Calculated properties

We ran HSE06 on TiSrSi2O7 (space group Cmcm) and found that its theoretical band gap is 5.8 eV.
We ran DD-r2SCANH on Al2BeSiN4 (space group Pc) and found that its theoretical band gap is 7.5 eV.
We ran G0W0 with spin-orbit coupling on Lu2S3 (space group R-3c) and found that its theoretical band gap is 4.0 eV. As measured, it has a band gap of 3.18 eV (corundum).
When TeSe5 (space group C2) is calculated with r2SCAN+rVV10, the theoretical band gap is 0.9 eV.
We ran DD-r2SCANH with spin-orbit coupling on wurtzite MgTe (space group P63mc) and found that its theoretical band gap is 3.9 eV. In the lab, MgTe (P63mc) shows a band gap of 3.49 eV (β, wurtzite, direct).
We ran G0W0 with spin-orbit coupling on SrTeO4 (space group Pbcn) and found that its theoretical band gap is 5.4 eV.
We ran HSE06 on SnMgO3 (space group Pbca) and found that its theoretical band gap is 3.2 eV. Experimentally, SnMgO3 (phase not stated) has an optical gap of 3.38 eV (film, direct allowed, spray-deposited from 1:1 Mg:Sn solution, annealed at 500 C, Tauc plot).
When Ti5CaO11 (space group Pnma) is calculated with r2SCAN, the theoretical band gap is 3.0 eV.